First-principles data

crystal & space group & system & method & result \\
\hline
ordered RhCd0.5Hg1.5 & Cmmm & [010] axis strained uniaxially by +1.5% & SOGGA11 & density of states within about 0.2 eV of the Fermi energy 0.408 states/eV per atom; strain energy E_s 0.591 meV atom⁻¹; uniaxial stress (tension positive) 1.053 GPa \\
ordered SnS0.2Se0.6Te0.2 & R3m & fixed Ge5SSe3Te cell & DFT-HSE06 & density of states within about 0.2 eV of the Fermi energy 0.112 states/eV per atom \\